tetragonal cesium iron oxide (CsFeO2) [I-42d] by r²SCAN => formation energy -1.79 eV per atom